Simulation summary

PBEsol+SOC gives trigonal Co₉Mo₂V (space group No. 164) (remark: doubtful: it includes the strain energy of another functional's geometry) a mixing energy relative to VCo₃ and MoCo₃ in the Pm3̄m structure of -1.310 meV/atom.